{"compound": "4H-SiC", "system": "C antisite on the Si site adjacent to a F substitutional on C, 4H polytype, charge 0, spin 1/2, on the hexagonal site of Si and the quasi-cubic site of C, about Cs symmetry, nucleus: Si with 4 C at 1.89 to 1.93 Å, 3.02 Å from the atom with the most spin, mean of 2 alike", "method": "HSE", "remark": "the isotropic part lacks core polarization", "isotropic ²⁹Si hyperfine coupling a [MHz]": -21.1, "axial ²⁹Si hyperfine coupling b (A∥ = a + 2b) [MHz]": -1.64}
{"compound": "Si-I", "system": "substitutional Ga dopant adjacent to a substitutional Te dopant, charge 0, spin 1/2, about C3v symmetry, nucleus: Si with 3 Si at 2.33 to 2.34 Å and 1 Te at 2.62 Å, with the most spin, mean of 3 alike", "method": "PBEsol on HSE06 geometries", "remark": "the cell is far too small for this state; sensitive to the k-mesh; the isotropic part lacks core polarization", "isotropic ²⁹Si hyperfine coupling a [MHz]": -6.14, "axial ²⁹Si hyperfine coupling b (A∥ = a + 2b) [MHz]": -6.38}